Computed values

compound; symmetry; case; functional; remark; result
Fe-doped monoclinic ZrO2 (P21/c) with Fe on 6.25% of cation sites and charge-compensating vacancies on 1.56% of O sites; -; stress-free, one quasi-random Zr30Fe2O63 cell; r²SCAN; not checked against measurements; one third of the trace of the optical dielectric tensor 4.92
gas-phase reaction TaBr4 → TaBr3 + Br; -; -; PBE0-D3(BJ); "not checked against measurements; a ground state's spin is unsure"; "298 K enthalpy of reaction 368.9 kJ/mol; molar reaction entropy at 298 K, 1 bar 148 J/(mol K)"
Zr5GeSb3; #193; r2SCAN structure; r²SCAN + Boltzmann transport with a constant mean free path; not checked against measurements; "orbital magnetoresistance with the field perpendicular to the current (three-axis average, field × mean free path = 100 T nm) 4.8 %; orbital magnetoresistance with the field perpendicular to the current (three-axis average, field × mean free path = 1000 T nm) 92 %; three-axis-averaged longitudinal orbital magnetoresistance at Bλ = 100 T·nm 2.6 %; three-axis-averaged longitudinal orbital magnetoresistance at Bλ = 1000 T·nm 36 %"
the reaction Mo(C6H6)2* + O* → Mo(C6H6)* + cyclo[CH(O)CHCHCHCHCH]* on Mo(110) precovered with 9.1 O per nm²; -; 1.75 nm² cell; RPBE//rev-vdW-DF2; "the barrier may be far too high, as the path may not begin at the reactant's lowest pose; a lower path, on which other bonds change too, may exist; DFT didn't follow the whole path"; activation energy Ea (reference: reactants adsorbed separately) 1.68 eV
theta-Al2O3 (-201) slab model (space group C2/m, 10 cation layers, no substrate); -; indexed on a 11.8 × 2.9 × 5.6 Å cell, bare; r²SCAN+rVV10; "not checked against measurements; the k-mesh can miss a band edge"; bulk-referenced electron affinity (average of the two surfaces) 2.80 eV
transition state of the gas-phase oxidative addition Mo(CH2CHCH2)Cp(CO) + CH3OH → MoH(CH2CHCH2)(CH3O)Cp(CO); -; singlet path; ωB97X-D3(BJ); -; "O···H separation in the bond undergoing cleavage 1.49 angstrom; Mayer bond order of the scissile oxygen–hydrogen bond 0.21; Mo-O distance (forming bond) 2.17 angstrom; MBO(Mo···O) for the bond being formed 0.55; Mo-H distance (forming bond) 1.68 angstrom; MBO(Mo···H) for the bond being formed 0.58"
free-standing (010) slab of monoclinic (P21/c) HfO2 with 12 cation layers; -; bare; r²SCAN+rVV10; not checked against measurements; "tensile surface stress along the 5.09 Å in-plane lattice vector (compression negative) 0.95 N/m; surface stress σs perpendicular to the 5.09 Å cell vector (negative if compressive) 5.01 N/m; magnitude of the surface shear stress along the 5.09 Å cell edge 0.32 N/m"
the reaction Mo(OH)* → MoO* + H* on Si-terminated Mo5Si3(110); -; -; rev-vdW-DF2; "this method missed its lab check; the barrier may be too low, as DFT didn't follow the whole path"; forward activation barrier from the adsorbed reactant 1.08 eV
OH-terminated amorphous SiO2 (4.1 OH nm⁻²); -; reaction O-H* + HfI4 → O-HfI3* + HI, 1.45 nm² cell; r²SCAN+rVV10; "not checked against measurements; one patch of a glass that a learned potential made; the slab has a lower form"; "reaction energy to the adsorbed products, relative to the separated reactants -0.90 eV; reaction energy between isolated reactants and isolated products -0.58 eV; by-product desorption energy 0.32 eV"
gaseous HfF4(NCMe)⁺; -; doublet, rearranged, cation of: (acetonitrile)tetrafluorohafnium; ωB97X-D3(BJ); -; "d_min(Hf–F) 1.872 angstrom; internuclear separation R(Hf–N) 2.209 angstrom"
the gas-phase dissociative ionization e⁻ + Nb(NtBu)(OH)3 → Nb(OH)3⁺ + NtBu + 2 e⁻; -; -; B2GP-PLYP-D3(BJ)//ωB97X-D3(BJ); not checked against measurements; thermodynamic threshold energy at 0 K 12.24 eV
RuAl; Pm-3m; step along [1-11] on the (110) surface, unreconstructed, one layer high, from the vicinal (6 5 -1) surface with terraces 13.4 Å wide; LDA on rescaled PBEsol geometries; the same calculation in r2SCAN+rVV10 missed its lab check; "energy to form one repeat length of step edge 829 meV; step line energy 161.6 meV/Å"
(010) surface of β-Ga2O3, hydroxylated with 5.8 terminal and 5.8 bridging OH groups per nm², following replacement of 2.9 of these groups per nm² with chlorine atoms; -; 1.37 nm² cell; r²SCAN+rVV10; -; "energy of the highest occupied electronic state in the slab's upper half, with the vacuum level at zero -7.79 eV; LUMO energy of the top half of the slab with respect to the vacuum level -4.34 eV"
aqueous Si(CH2SiH3)2(OH)-CH2SiH3 + HF2⁻ reaction (Si-C bond broken, SiC or SiCO cluster model); -; 3 further explicit waters, etchant at 1 mol/L, associative path; ωB97M-V/SMD//B3LYP-D4; this method missed its lab check; "Gibbs free energy of association of the separated reactants into the reactant complex at 25 °C 18.2 kJ/mol; Gibbs free energy change at 25 °C from the separated reactants to transition state 1 (Si-F bond-forming step) 75.4 kJ/mol; relative Gibbs energy of the intermediate adduct (25 °C, separated reactants taken as zero) 57.8 kJ/mol; ΔG of TS2 vs. separated reactants (Si–C cleavage + H transfer, 25 °C) 154.8 kJ/mol; product-complex free energy at 25 °C, referenced to the free reactants -78.0 kJ/mol"
O vacancy with added N near the amorphous HfO2/amorphous InGaZn4O7 interface; -; 2.7 Å into the amorphous InGaZn4O7 from interface 1; HSE; "one site in one model; includes a wider rearrangement of the stack; this method missed its lab check"; +3/+2 trap level above the valence band edge of amorphous InGaZn4O7 1.47 eV
Ti(0001) with its terrace covered by 0.8 I per nm²; -; etch step *TiI2 + *I → TiI3(g) (the Ti is an adatom, and takes I from the terrace), 1.19 nm² cell; RPBE//r²SCAN+rVV10; "not checked against measurements; a higher saddle may lie on the way; its electronic state is in doubt; r2SCAN+rVV10's magnetism here may be an artefact; the open-shell product is less sure"; highest overall barrier between any state and a later state, with the desorption step counted 4.19 eV